Simulation summary

r2SCAN+rVV10 gives a trigonal BaZnO2(10-10)/hexagonal MoSe2(0001) stack a work of separation of 0.438 J/m², a shortest distance across of 2.64 Å and an interface dipole of 0.206 eV.

r2SCAN+rVV10 predicts that a cubic C(100)/cubic NaF(100) stack has a work of separation of 0.246 J/m², a shortest distance across of 3.05 Å and an interface dipole of 0.244 eV.

r2SCAN+rVV10 predicts that a cubic Y2O3(110)/tetragonal CdZnTe2(112) [zincblende (110)] stack has a work of separation of 0.559 J/m², a shortest distance across of 1.96 Å and an interface dipole of -1.69 eV.

r2SCAN+rVV10 gives an orthorhombic ZrGe2(021)/hexagonal Ti(0001) stack a work of separation of 3.64 J/m², a shortest distance across of 2.47 Å and a contact potential of 0.0827 eV.

r2SCAN+rVV10 predicts that a hexagonal Ti(0001)/pyrite-type PdAs2(100) stack has a work of separation of 3.71 J/m², a shortest distance across of 2.43 Å and a contact potential of -0.377 eV.

r2SCAN+rVV10 gives bilayer NaTaCl6 a work of separation of 0.219 J/m², a shear stiffness of 15.0 GPa/nm and a gap between the layers' outermost nuclei of 0.130 Å.

r2SCAN+rVV10 gives a perovskite SrBiO3(011)/monoclinic InGa3N4(010) [wurtzite (11-20)] stack a work of separation of 1.32 J/m², a shortest distance across of 1.86 Å and an interface dipole of -2.03 eV.

r2SCAN+rVV10 gives a cubic AlP(110)/zircon-type HfSiO4(101) stack a work of separation of 0.987 J/m², a shortest distance across of 1.78 Å and an interface dipole of 2.17 eV.

r2SCAN+rVV10 gives an α-Ta(110)/hexagonal NiAs(10-10) stack a work of separation of 3.47 J/m², a shortest distance across of 2.55 Å and a contact potential of -0.225 eV.

r2SCAN+rVV10 predicts that a cubic Laves phase HfMo2(110)/fcc Cu(110) stack, coincidence cell 3 has a work of separation of 3.84 J/m², a shortest distance across of 2.48 Å and a contact potential of -0.449 eV.

r2SCAN+rVV10 predicts that a tetragonal ZnSnP2(100)/tetragonal Cu2WS4(001) stack has a work of separation of 0.198 J/m², a shortest distance across of 3.34 Å and an interface dipole of 0.0780 eV.

r2SCAN+rVV10 gives Fdd2 Ba3P4(110) on P21/c As2Se3(010) a work of separation of 0.627 J/m², a shortest distance across of 2.36 Å and an interface dipole of -1.78 eV.